Ir2SnTe2S(001) slab [P2_1, monoclinic] by RPBE (remark: on (001), next to Ir) -> dissociative adsorption barrier of gas-phase CH4 (RPBE) 0.68 eV, E_TS for CH4 dissociation in RPBE 0.68 eV, RPBE dissociative adsorption energy of CH4 (adjacent fragments) 0.43 eV
Nd4O5Se(01-12) slab [P-3m1, trigonal] by RPBE (remark: on (01−12), C next to Nd, H to Nd and O) -> dissociative adsorption barrier of gas-phase CH4 (RPBE) 0.89 eV, E_TS for CH4 dissociation in RPBE 0.89 eV
ZnGa5HfN7 [Cm], (010) surface by RPBE (remark: on (010), C next to Hf, H to Hf and N) -> dissociative adsorption barrier of gas-phase CH4 (RPBE) 0.66 eV, dissociation barrier of adsorbed CH4 (RPBE) 0.85 eV, E_TS for CH4 dissociation in RPBE 0.66 eV
Zn3MgO4(010) slab [Pmn2_1, orthorhombic] by RPBE (remark: on (010), C next to Zn, H to O) -> dissociative adsorption barrier of gas-phase CH4 (RPBE) 1.12 eV, E_TS for CH4 dissociation in RPBE 1.12 eV, RPBE dissociative adsorption energy of CH4 (adjacent fragments) 0.10 eV
Pt19Ag6Au5B4 [Pm], (001) surface by RPBE (remark: on the PtAg4Au side of (001), next to Pt) -> dissociative adsorption barrier of gas-phase CH4 (RPBE) 1.09 eV, E_TS for CH4 dissociation in RPBE 1.09 eV, RPBE dissociative adsorption energy of CH4 (adjacent fragments) 0.81 eV
Tl2La5(110) slab [C2/c, monoclinic] by RPBE (remark: on (110), next to La) -> dissociative adsorption barrier of gas-phase CH4 (RPBE) 0.90 eV, E_TS for CH4 dissociation in RPBE 0.90 eV, RPBE dissociative adsorption energy of CH4 (adjacent fragments) -0.49 eV
ReW5KAsTe7(001) slab [P1, triclinic] by RPBE (remark: on the K side of (001), next to Re) -> dissociative adsorption barrier of gas-phase CH4 (RPBE) 1.02 eV, E_TS for CH4 dissociation in RPBE 1.02 eV